DFT results

According to r2SCAN meta-GGA, Ir at the Co position (8-fold site) in Co4Ga3Ge (#123) (1 in every 16 substituted) (remark: doubtful) has an energy of substitution of -0.46 eV.
At the r2SCAN+D3(BJ)-ATM level, Sn substituting for P in BSi2P (I-42d) (1 in 16) (remark: doubtful) shows an energy of substitution of 3.04 eV.
According to r2SCAN+D4, La substituting for Ba in BaI2O6 (C2/c) (1 in 4) (remark: doubtful: it includes the strain energy of another functional's geometry) has an energy of substitution of -0.09 eV.
At the DFT (PBEsol) level, In substituting for Ga (2-fold site) in ScNiGa4 (P21/m) (1 in 16) shows an energy of substitution of 0.59 eV.
At the r2SCAN+rVV10 level, Y substituting for Ca in CaScNi2Al4 (Amm2) (1 in 4) shows an energy of substitution of -0.94 eV.
At the r2SCAN+rVV10 level, Ge at the Ga position in CrPt9Ga2 (#123) (1 in every 8 substituted) (remark: doubtful: it includes the strain energy of another functional's geometry) shows an energy of substitution of 0.81 eV.
According to HSE06 hybrid DFT, Te at the Se position (site 2 of 2) in Cd3SSe2 (#157) (1 in every 12 substituted) (remark: doubtful: it includes the strain energy of another functional's geometry) has an energy of substitution of 0.42 eV.
According to DFT (PBEsol), Zn substituting for Ga (site 6 of 8) in Ga8P7As (P3m1) (1 in 24) has an energy of substitution of 0.74 eV.